DFT results

A sheet of ScSbS3 [P21/m] (2 layers) was studied in r²SCAN+rVV10, where its electron affinity equals 4.8 eV.

Arsenic substituting for carbon (As_C) in Al₂CS [P4̄m2] (1 of 8 replaced) was studied in LDA (remark: doubtful: it includes the strain energy of another functional's geometry), where its substitution energy equals -0.4 eV.

RuRh₂Co₂Al₅ [Cm] was studied in rVV10, where its density of states within about 0.4 eV of the Fermi level equals 0.243 states/eV per atom.

Within r²SCAN, a (100) film of Ca₂Au₂Al (thickness: approx. 15 Å, indexing: ordered cell, substitution: Cu for outermost Au) is found to have a computed band gap of 0.0 eV.

Within r²SCAN, tantalum substituting for calcium (Ta_Ca) in Ca₂Pd₃Ga [R3̄m] (6.25% Ta substitution) is found to have a lattice constant a of 5.603 Å, a lattice constant c of 12.29 Å, a mean distance from the doped site to its 16 nearest neighbours of 3.147 Å and a change in volume per atom of -0.956 %.

A neutral yttrium monovacancy (V_Y) (site 3 of 3) in SrY₃Zn₄ [P4/mmm] (supercell size: 32 atoms) was studied in LDA, where its density of states within about 0.4 eV of the Fermi level equals 0.755 states/eV per atom.

Within r²SCAN, an YRh₄Ga₂Al(101̄0) slab [R3̄m] (6.2 Å thin film) is found to have a work function of 3.9 eV.

VFeGa [I4mm] was studied in r²SCAN+rVV10, where its density of states within about 0.2 eV of the Fermi level equals 0.494 states/eV per atom and its mean Fermi velocity equals 2.236 10⁵ m/s.

Within HSE, a KCaAs(100) slab [P4/nmm] (10.1 Å thin film) is found to have a surface energy of 0.5 J/m².

a SrCa₅Zn₆(010) slab [Cmmm] (7.8 Å thin film) was studied in GGA-PBEsol, where its surface energy equals 0.8 J/m².

A neutral cobalt monovacancy (V_Co) (4-fold site) in TiCo₂NiSi₂ [Pmn2₁] (24-atom host supercell, chemical potentials taken from the elemental phases) was studied in r²SCAN, where its formation energy equals 1.1 eV.

Within r²SCAN, lithium substituting for cobalt (Li_Co) in Mn₂CoAl [F4̄3m] (1 of 8 replaced) is found to have a net spin moment of the cell of 66 μB and a largest spin moment on one atom of 3.759 μB.

Within LC-ωPBE, BaNiO2 [Cmcm] is found to have a computed widest gap near the Fermi level of 7.648 eV and a computed gap between filled and empty levels of 7.648 eV.

A sheet of YHBrI [P3̄m1] (2-layer stack) was studied in HSE06+D3, where its electron effective mass equals 1.26 electron masses.

Within LDA, the (001) face of TiSiO₄ (titanium orthosilicate) [P4̄2₁m] (17.1 Å thin film) is found to have a computed band gap of 1.5 eV.

Within PET-MAD-S 1.6 (machine-learned potential), Ag₂CuAl [P4mm] (remark: doubtful: it relaxed to a cell whose proportions differ from the given one's by over 8%) is found to have a bulk modulus of 97 GPa.